{"formula": "reaction Ir(acac)(CO)2(g) → Ir(s) + 2 CH2CO(g) + 1/2 C2H2(g) + 2 CO(g) + H2(g)", "case": "acac: acetylacetonate", "xc": "CCSD(T) with measured sublimation enthalpies", "change in enthalpy on reaction, ΔH, at 298 K [eV]": 4.96}
{"formula": "In-Ga-Zn oxide (amorphous, 1:3:2 metal atomic ratio)", "case": "O atom (bonded to 1 In, 1 Ga and 2 Zn; 2.98 Å from the defect) at interstitial H (charge -1; as H on metal; nearest metals Zn at 1.6 Å, Ga at 2.2 Å, Zn at 2.7 Å, Ga at 2.9 Å and In at 3.0 Å)", "xc": "r2SCAN", "remark": "not checked against measurements; a learned potential made the glass; usually not the lowest form at this charge; without the cell's charged background, about 0.2 eV higher per unit of positive charge; with the core hole its sign may differ", "O 1s XPS binding energy shift (initial-state approximation) referenced to the mean of all O sites in the defect-free film [eV]": -0.29, "initial-state O 1s core-level shift (CLS) from the same atom's binding energy in the pristine structure [eV]": 0.13}
{"formula": "bare Mo(110) surface", "case": "reaction Hf(NMe2)4 → Hf(NMe2)3* + NMe2* (Hf(NMe2)4 = tetrakis(dimethylamido)hafnium) at a full inhibitor layer of butanal (bound by butanal → C4H7O* + ½ H2; 5.9 per nm²), less one molecule per cell,, 1.54 nm² cell, gas at 10 Pa", "xc": "transition-state theory on rev-vdW-DF2//r²SCAN+rVV10", "remark": "not checked against measurements; from a constrained structure, not a true saddle; with estimated vibrations", "base-10 logarithm of the unimolecular rate constant from the adsorbed state in s⁻¹ at 250 °C": -39.8}
{"formula": "half-Heusler MgPdSb", "sg": "F-43m", "case": "r2SCAN structure", "xc": "r²SCAN + spin-orbit coupling + Boltzmann transport with a constant mean free path", "remark": "not checked against measurements", "transverse Lorentz-force magnetoresistance Δρ/ρ (mean over three axes, B × MFP = 100 T nm) [%]": 0.51, "transverse Lorentz-force magnetoresistance Δρ/ρ (mean over three axes, B × MFP = 1000 T nm) [%]": 19, "longitudinal orbital MR (three-axis average, field × mean free path = 100 T nm) [%]": 0.51, "longitudinal orbital MR (three-axis average, field × mean free path = 1000 T nm) [%]": 15}
{"formula": "amorphous Ga-Zn-O with Ga:Zn = 1:1", "case": "Ga atom (bonded to 5 O; 3.73 Å from the defect) at an O vacancy (charge 0; the missing O was bonded to 1 Ga and 3 Zn; nearest metals Ga at 1.6 Å, Zn at 1.8 Å, Zn at 2.5 Å, Zn at 2.7 Å and Ga at 3.6 Å)", "xc": "r2SCAN", "remark": "such values missed their lab check; a learned potential made the glass", "⁷¹Ga quadrupolar coupling constant C_Q [MHz]": 13.7, "quadrupole asymmetry parameter η": 0.71}
{"formula": "4H-SiC", "sg": "P63mc", "case": "interstitial B, net spin 0 μB at charge +1 and 1 μB at charge 0, in a metastable form at charge +1", "xc": "r2SCAN", "remark": "one charge is never the lowest (negative U)", "offset ΔQ of the potential energy curve minima for charge states +1 and 0 [amu^½ Å]": 1.17, "maximum ionic displacement between the +1 and 0 charge states [Å]": 0.23}
{"formula": "the gas-phase dissociative ionization e⁻ + c-C3F6O → C2F3O (SMILES F[C]1OC1(F)F) + CF3⁺ + 2 e⁻", "case": "parent molecule: hexafluoropropylene oxide", "xc": "CCSD(T)//ωB97X-D3(BJ)", "thermochemical onset at 0 K [eV]": 13.28}
{"formula": "amorphous In-Ga oxide (In:Ga = 1:5)", "case": "O atom (neighbours Ga at 1.83 Å (which has 4 O), Ga at 1.85 Å (4 O), Ga at 1.98 Å (5 O)), defect-free, quenched sample 1", "xc": "HSE06 ΔSCF on r²SCAN geometries", "remark": "not checked against measurements; a learned potential made the glass", "O 1s binding energy relative to the average for oxygen in the defect-free film [eV]": 0.80}
{"formula": "reaction Co(iPr-amd)2* → Co(CH3CH(CH2)NC(CH3)NCH(CH3)CH3)(iPr-amd)* + H* on Co(0001)", "case": "iPr-amd: N,N'-diisopropylacetamidinate", "xc": "optB88-vdW//rev-vdW-DF2", "remark": "this method puts whole depositions too far uphill", "ΔE of reaction with adsorbates at infinite separation [eV]": -0.36}
{"formula": "cubic gallium arsenide", "sg": "#216", "case": "tin on a gallium site at an antiphase domain boundary lying on (110), after sliding sideways from the ideal structure, charge +1", "xc": "r2SCAN", "remark": "not checked against measurements", "segregation energy at the site closest to the fault plane (negative = bound) [eV]": -0.259}
{"formula": "a shorted capacitor of polar (Pca21) Hf0.5Zr0.5O2 (001) between Ti-ended TiN(111) electrodes", "case": "8 cation planes thick, ordered alloy, rock-salt TiN strained to fit the film, abrupt single-domain model, polarization counted from cubic fluorite, with 1 O added for each outermost cation at its top interface, polarized toward the top interface", "xc": "PBEsol on r²SCAN+rVV10 geometries", "remark": "not checked against measurements; a band edge is near the Fermi level in r2SCAN+rVV10, so carriers may spill into the film", "E_⊥ in the film (normal to the film plane, negative if opposing P) [MV/cm]": -2.7}
{"formula": "triclinic ordered Hf0.5Zr0.5O2", "sg": "#2", "case": "zinc in an interstitial position (Zn_{i}), an ordered alloy", "xc": "HSE06", "remark": "a lower state may be missing; the host's gap may be too narrow; this method missed its lab check", "(2+/0) level relative to the valence band maximum [eV]": 4.30, "(2+/0) level's depth below the conduction band minimum [eV]": 1.15}